Computed values

Calculations on SrAg2In2 [C2/m] with DFT (r2SCAN) yield an electron occupation of the 4d subshell per silver atom of 9.8, an occupied Ag 4d band center relative to the Fermi level of -5.12 eV, an electron occupation of the 5s subshell per indium atom of 1.4, an occupied In 5s band center relative to the Fermi level of -5.62 eV, an electron occupation of the 5p subshell per indium atom of 2.6 and an occupied In 5p band center relative to the Fermi level of -2.29 eV.